Computed values

1. ZrVCl6 [P-31c]: r2SCAN+U+rVV10 net magnetic moment 0.0 μB/atom
2. Ba2Pd3Zn5 [Ibam]: r²SCAN permittivity at 633 nm (ε1) -11, permittivity at 633 nm (ε2) 16
3. AgBi2SnSe4 [P2/m]: r2SCAN+rVV10 interband ε2 (3 eV) 21, interband ε2 (5 eV) 3.4
4. V12Pt3Al [Pmmm]: r²SCAN hydrostatic bulk modulus 200 GPa
5. SrBiO3 [C2/m, monoclinic]: GW (G0W0@r2SCAN) theoretical least direct gap 2.12 eV, quasiparticle weight at valence top 0.73, quasiparticle weight at conduction bottom 0.75, theoretical band gap with spin-orbit coupling 1.26 eV, theoretical least direct gap with spin-orbit coupling 2.07 eV
6. Sr6Ir5O15 [R32, rhombohedral]: r²SCAN bulk modulus 106 GPa
7. La4Cu3Ag [Pmm2, orthorhombic]: r²SCAN elastic constant (C11) 60.1 GPa, elastic constant (C12) 39.2 GPa, elastic constant (C13) 46.4 GPa, elastic constant (C22) 75.1 GPa, elastic constant (C23) 38.6 GPa, elastic constant (C33) 56.8 GPa
8. Rb2NiBr5 [I4mm]: r2SCAN+U+rVV10 mean electron effective mass 1.60 m_e
9. ordered Sr0.5Ca0.5As [P-62m, hexagonal]: r2SCAN + spin-orbit coupling valence spin splitting 0.00 meV, conduction spin splitting 0.00 meV
10. KTl2ReF8 [P2/m, monoclinic]: r²SCAN electron mass (at 3° from the normal to the ab plane) 21 m_e
11. La7Zn3 [C2/m, monoclinic]: r²SCAN elastic constant (C46) -1.3 GPa
12. RhPd2AgIn4 [R-3m]: r²SCAN states at the Fermi level per eV per atom of its element (Rh 4d) 0.89, states at the Fermi level per eV per atom of its element (Pd 4d) 0.23, states at the Fermi level per eV per atom of its element (Ag 4d) 0.039, states at the Fermi level per eV per atom of its element (In 5s) 0.099, states at the Fermi level per eV per atom of its element (In 5p) 0.32
13. ScPd6Sn [P4/mmm, tetragonal]: r²SCAN absorption of a small sphere in water (400 to 700 nm) 12 μm²/μm³, absorption of a small sphere in water (700 to 1350 nm) 3.2 μm²/μm³
14. ZrTi2Co [P4/mmm, tetragonal]: r²SCAN quadrupole coupling size (Ti) 9.83 MHz, highest NQR line (Ti) 2.11 MHz, field gradient Vzz (Co) -1.77 ×10²¹ V/m², field gradient's asymmetry (Co) 0.00, quadrupole coupling size (Co) 18.0 MHz, highest NQR line (Co) 3.85 MHz
15. Sr3Ag2Au [Cmmm, orthorhombic]: r²SCAN states at Fermi level with spin-orbit coupling 0.73 per eV per atom
16. ScRh2Si3 [I4/mmm, tetragonal]: r²SCAN electrons per atom (filled shells, Sc 3d) 1.7, band centre from the Fermi level (filled shells, Sc 3d) -2.04 eV, electrons per atom (filled shells, Rh 4d) 8.4, band centre from the Fermi level (filled shells, Rh 4d) -3.45 eV, electrons per atom (filled shells, Si 3p) 2.8, band centre from the Fermi level (filled shells, Si 3p) -3.81 eV